Calculated properties

At the r2SCAN level, hexagonal Nb5Ge3 shows an interband ε2 (3 eV) of 17 and an interband ε2 (5 eV) of 13. According to r2SCAN, TlHP2O6 [P-1] has a hole density of states mass of 5.0 m_e, an effective density of valence states at 300 K of 2.8e+20 per cm³ and a distance to the next valence band of 0.01 eV. At the r2SCAN level, hexagonal ZrTa2AlC2 [P63/mmc] shows an electrons per atom (filled shells, Zr 4d) of 2.9, an electrons per atom (filled shells, Ta 5d) of 3.9, a band centre from the Fermi level (filled shells, Ta 5d) of -3.30 eV, an electrons per atom (filled shells, Al 3p) of 2.2, a band centre from the Fermi level (filled shells, Al 3p) of -3.20 eV and an electrons per atom (filled shells, C 2p) of 3.3. According to r2SCAN, LaPd3Si [Imma] has a colour CIELAB (L*) of 78, a colour CIELAB (a*) of -1, a colour CIELAB (b*) of 5 and a colour CIELAB (C*) of 5. According to r2SCAN, tetragonal Zr2Co5AlB2 [P4/mbm] has an elastic constant (C11) of 356 GPa, an elastic constant (C12) of 118 GPa, an elastic constant (C13) of 144 GPa, an elastic constant (C33) of 312 GPa, an elastic constant (C44) of 139 GPa and an elastic constant (C66) of 124 GPa. At the r2SCAN level, Hf6As2S [C2/m] shows a quadrupole coupling size (S) of 2.26 MHz and a highest NQR line (S) of 1.25 MHz. At the r2SCAN+U level, monoclinic V3O3(PO4)2 [P21/c] shows an effective density of valence states at 300 K of 5.6e+20 per cm³, a distance to the next valence band of its spin of 0.00 eV and a distance to the valence top of the other spin of 1.28 eV. According to r2SCAN+rVV10, BaSr2As4 [Fdd2] has a distance to the next valence band of 0.00 eV.